First-principles data

bare TiN(100) compared with a-Si3N4 terminated by 4.3 NH2 and 4.3 NH groups per nm², initial uptake of bis(cyclopentadienyl)ruthenium after the inhibitor bis(dimethylamino)dimethylsilane (100 Pa; a full layer wherever it stays), at 10 Pa precursor; transition-state theory on r²SCAN+rVV10 (no better than guessing on published processes) (remark: this method missed its lab check on sticking probabilities; first steps on ideal surfaces, not a film's selectivity; one patch of a glass that a learned potential made; the limits are for a further step that takes 1 s or no time; the slab has a lower form; this approach missed its lab check on selectivity; uptake on TiN(100) is rough); lower bound on log₁₀(r_TiN(100)/r_Si3N4) at 150 °C: 8.3; lower bound on log₁₀(r_TiN(100)/r_Si3N4) at 250 °C: 6.9; lower bound on log₁₀(r_TiN(100)/r_Si3N4) at 350 °C: 9.5; upper-bound log10 uptake-rate ratio TiN(100)/Si3N4 at 150 °C: 11.6; upper-bound log10 uptake-rate ratio TiN(100)/Si3N4 at 250 °C: 9.5; upper-bound log10 uptake-rate ratio TiN(100)/Si3N4 at 350 °C: 13.6